Calculated properties

1. GaSm₃O₆ [Cmc2₁]: hybrid DFT (HSE06) electronic part of the relative permittivity (ε_el) 3.75, lowest zone-centre optical mode frequency 72 cm^-1, maximum zone-center phonon frequency with LO-TO splitting 673 cm^-1
2. chalcopyrite LiInSe2 [I-42d]: DFT (r2SCAN) electronic part of the relative permittivity (ε_el) 5.37
3. BeCu₂GeS₄ [I4̄]: hybrid DFT (HSE06) electronic part of the relative permittivity (ε_el) 6.48, lowest zone-centre optical mode frequency 86 cm^-1, maximum zone-center phonon frequency with LO-TO splitting 559 cm^-1
4. BeLiBO₃ [P1̄]: PBE0 electronic part of the relative permittivity (ε_el) 2.56, lowest zone-centre optical mode frequency 150 cm^-1, maximum zone-center phonon frequency with LO-TO splitting 1528 cm^-1
5. BaAgS₂O₈ [C2/m]: HSE06, on the structure from r²SCAN electronic part of the relative permittivity (ε_el) 3.11
6. ordered Mg₀.₂Zn₀.₈Se [P3m1]: hybrid DFT (HSE06) electronic part of the relative permittivity (ε_el) 5.60, lowest zone-centre optical mode frequency 20 cm^-1, maximum zone-center phonon frequency with LO-TO splitting 338 cm^-1
7. Hg3GeO4 [P1]: DFT (r2SCAN) electronic part of the relative permittivity (ε_el) 4.90, lowest zone-centre optical mode frequency 44 cm^-1, maximum zone-center phonon frequency with LO-TO splitting 799 cm^-1
8. defect chalcopyrite In₂HgSe₄: DFT (r2SCAN) electronic part of the relative permittivity (ε_el) 7.70